Simulation summary

| compound | symmetry | method | computed direct gap E<sub>g</sub>,dir [eV] |
|---|---|---|---|
| Ca<sub>3</sub>BaS<sub>4</sub> | P4/mmm | RS-DDH | 3.470 |
| YSeCl | Pmmn | DD-r²SCANH | 3.948 |